DFT results

Task: estimate the DFT (PBEsol) result for orthorhombic NbGa [Cmcm, no. 63] (remark: without LO-TO splitting).
Answer: ω_max(Γ) 304 cm⁻¹

Task: estimate the PET-OMAD-S (machine-learned potential) result for NaPbIrH6 [P3m1] (remark: without LO-TO splitting).
Answer: ω_max(Γ) 2029 cm⁻¹